Computed values

TASK gives a regular C-C bond with added 2 H near the interface of SiO2 on the polar faces of 4H-SiC (model 4) (depth 1.1 Å in the 4H-SiC, SiO2 on Si-face (0001), interface 1) (remark: one site in one model; one charge is only metastable; the same calculation in HSE06 missed its lab check) a thermodynamic charge-state transition energy (+1/0) measured from the valence band top of 4H-SiC of -0.64 eV, a thermodynamic charge-state transition energy (0/-1) measured from the valence band top of 4H-SiC of 4.10 eV and a thermodynamic charge-state transition energy (0/-2) measured from the valence band top of 4H-SiC of 3.15 eV.